Calculated properties

r²SCAN predicts that monoclinic Hf3Si4Y2 in P2_1/c, No. 14 has a shortest Si–Si distance of 2.53 angstrom, a minimum Hf–Si interatomic distance of 2.68 angstrom and a minimum Y–Si interatomic distance of 2.88 angstrom. r²SCAN gives orthorhombic FeHfSi in Pnma, No. 62 a mean Fe spin moment together with the spin it induces in its surroundings of 2 μ_B.